First-principles data

Pb dissolved in Ag at 295°C under −1.2 GPa; PBEsol (remark: positive pressure is hydrostatic tension); solute's relaxation volume 8.71 Å³; attempt frequency 1.63 THz
Sb solute in Ag at T = 265 °C; LDA; solute's relaxation volume 7.70 Å³; attempt frequency 2.33 THz; activation energy of the solute's diffusion 1.60 eV; log10 of the solute's D in cm²/s -16.92
Sb in Cu at 300 °C and +1.5 GPa; LDA (remark: positive pressure is hydrostatic tension); solute's relaxation volume 11.0 Å³; attempt frequency 3.57 THz; activation energy of the solute's diffusion 1.59 eV; log10 of the solute's D in cm²/s -16.03
Cd solute in Ag at T = 400 °C; LDA; solute's relaxation volume 2.52 Å³; attempt frequency 1.91 THz; activation energy of the solute's diffusion 1.91 eV; log10 of the solute's D in cm²/s -16.12